Simulation summary

compound  space group  case  functional  remark  result
LiNbWO6  P-421m  -  DD-r²SCANH  -  threshold energy for strong absorption (10 per micrometer) 5.122 eV; reflectivity at 589 nm 14.58 %; refractive index at 589 nm 2.235; k at 589 nm 0.000; refractive index at 193 nm 2.534; k at 193 nm 1.419
Ba2PBr  R-3m, rhombohedral  -  DFT-PBEsol  -  GH 16.61 GPa; Young's modulus E in the Hill approximation 42.09 GPa; stiffness matrix element C11 56.54 GPa; stiffness matrix element C12 18.27 GPa; stiffness matrix element C13 20.88 GPa
C5H5BrClN  Pca21, orthorhombic  P = 2 GPa  HISS  -  calculated lowest direct band-gap energy E_dir 4.482 eV
SnNb7  I4/mmm, tetragonal  +2.4% equibiaxial strain in (110)  DFT-r2SCAN  -  cell parameter a 4.683 Å; cell parameter along the c axis 13.76 Å; density ρ 8.479 g/cm3; avg. NN distance rNN 2.855 Å; shortest bond length from Nb to its first coordination sphere 2.819 Å; longest center-to-vertex distance in the Nb coordination polyhedron 3.633 Å
Fe2TlTe3  Cmcm  spins up-up-down-down  DFT-r2SCAN  -  magnetic moment per atom 0.00 μB per atom
CdBi2S4  R-3m  -0.75% uniaxial strain along [1-100]  HSE06+D3  -  cell volume per atom 24.4 Å³/atom
C2H8CdI2N4O2  P21/c  -  r²SCAN+rVV10  doubtful: it includes the strain energy of another functional's geometry  enthalpy of formation -0.64 eV per atom
Ni9FeNb2  P4/mmm, tetragonal  in the unit cell of Zr2FeNi9  HISS  -  electronic density of states near the Fermi level (within about 0.4 eV) 0.458 states/eV per atom; spin polarization around the Fermi energy 0.27 %; maximum local spin moment 3.631 μB